First-principles data

When a dilute Cl solute in ZnTi3N2 (P63/mmc) is calculated with r2SCAN meta-GGA, the solution energy of Cl on the N site is 1.07 eV, the E_sol(Cl_N) at the solubility limit is 3.55 eV and the Cl_N defect relaxation volume ΔV_rel is 7.2 Å^3.